First-principles data

scission of the Si-N bond of Si(NH2)3-NH2 (a Si3N4 model cluster) by OH⁻ in aqueous solution, 4 extra explicit H2O, [etchant] = 1 M, associative pathway / DLPNO-CCSD(T)/CBS//B3LYP-D4 plus ωB97M-V/SMD solvation (remark: this method missed its lab check; in ωB97M-V/SMD it lies below a neighboring minimum, so is no barrier from that side) / Gibbs energy of the second transition state relative to the separated reactants (H transfer, 25 °C): 39.1 kJ/mol